DFT results

r²SCAN gives a film, in (111) orientation, of Y2FeGa6 (~15 Å thick, indexed on the ordered crystal's axes, outermost Ga replaced by Al) a WF of 4.32 eV.
HSE06 gives a (110)-oriented cubic RuCuZn2 surface (Fm-3m) (8.3 Å slab) a WF of 4.54 eV.
vdW-DF2 gives an Ag_Mn center (5-fold site) in tetragonal manganese(II) nitride (I4/mmm) (1 out of 24) a DOS within ~0.4 eV of EF of 0.672 states/eV per atom, a near-EF spin polarization of 5.12 %, a total magnetic moment per cell of 3.013 Bohr magnetons and a largest local magnetic moment (spin contribution) of 2.709 Bohr magnetons.
r2SCAN+D3(BJ) predicts that Pt3TeS5 (Cm) has an average layer spacing d_avg of 5.234 Å.
WC predicts that tetragonal Mg2HgZnSe4 (I-42m) has a formation energy per atom of -0.83 eV atom⁻¹.
mBEEF gives cubic Hf2AgS4 (Fd-3m) (remark: doubtful: it includes the strain energy of another functional's geometry) a formation energy per atom of -1.36 eV atom⁻¹.
MACE-MPA-0 (machine-learned potential) predicts that CoB2O4 (C2/c) (remark: not the ground state) has a Hill shear modulus of 77.18 GPa, a Hill-averaged Young's modulus of 200.2 GPa and a Hill-averaged Poisson ratio of 0.297.
BLYP predicts that BaLaPd2As2 (P-3m1) has a DOS within ~0.4 eV of EF of 0.359 states/eV per atom.
BLYP gives a neutral V_Zr center in monoclinic SnZr2MoS8 (C2/m) (24-atom supercell, referenced to the pure elements) a formation enthalpy of 6.98 eV.
HSE06 predicts that the (10-10) surface of Ti3Ir2Ge3 (P-62m) (12.2 Å film) has a calculated E_gap of 0.00 eV.
PBEsol gives a (101)-oriented tetragonal WMo4Si3 surface (I4/mcm) (8.7 Å slab) a γ_surf of 2.59 J m⁻².
LDA predicts that triclinic Zr2Ni2P3 (P-1) has a DOS within ~0.4 eV of EF of 0.459 states/eV per atom.
HSE06 predicts that a (100)-oriented tetragonal VNi2Ga surface (I4/mmm) (7.8 Å slab) has a calculated E_gap of 0.00 eV.
r2SCAN+D3(BJ)-ATM gives a nanosheet of monoclinic In2Ga2Se3Te (Pm) (thickness of 3 layers) a cleavage energy Ecl of 0.15 J m⁻².
BEEF-vdW predicts that a nanosheet of tetragonal YBiO2I2 (P4mm) (thickness of 2 layers) (remark: doubtful) has a conduction band minimum below the vacuum level of 4.78 eV.
PBEsol gives a (001)-oriented orthorhombic Mg5Pt6Al surface (Immm) (6.2 Å slab) a WF of 4.21 eV.
r²SCAN gives tetragonal Mn2Fe5Co (I4/mmm) a length of lattice vector a of 5.817 Å and a unit cell dimension c of 5.811 Å.
HSE06 predicts that the (10-10) surface of RhGe4 (P3121) (8.9 Å film) has a calculated E_gap of 0.00 eV. Experiment gives bulk RhGe4 (hexagonal, P3121) a band gap of 0 eV (a metal, no gap).
PBEsol predicts that a Rh_V center in B2 VRu (1 out of 16) has a DOS within ~0.4 eV of EF of 1.209 states/eV per atom.
r2SCAN+rVV10 gives a Bi_S center (site 2 of 3) in monoclinic SnGeS3 (P2_1/c) (1 out of 24) a length of lattice vector a of 7.416 Å, a lattice parameter b of 9.910 Å, a unit cell dimension c of 7.011 Å, an average of the 2 shortest interatomic distances from the doping site of 2.704 Å and a lattice volume change on a per-atom basis of 1.893 %.
r²SCAN gives a neutral Si vacancy (8-fold site) in Zr5Si4 (P63/mcm) (36-atom cell, Si-rich) a formation enthalpy of 0.99 eV.
TASK predicts that As substituting for N in Ti3ZnN (P63/mmc) (1 in 6) has a DOS within ~0.4 eV of EF of 0.458 states/eV per atom.
PBEsol gives the (100) surface of HfFeP (Pnma) (6.2 Å film) a DOS within ~0.2 eV of EF of 0.851 states/eV per atom.
r²SCAN gives the (010) surface of SrPt2InSb (P21/m) (9.0 Å film) (remark: doubtful: the cells may differ in a second way, such as a distortion that only some of them made, so their differences needn't come from the stated change) a γ_surf of 0.80 J m⁻².